| Formula | Symmetry | Method | Volumetric mass density [g/cm³] | Formation energy ΔEcp relative to the most competing phases [meV/atom] |
|---|---|---|---|---|
| monoclinic Mg2VO3 | C2/m, No. 12 | r2SCAN+U | 4.28 | 0 |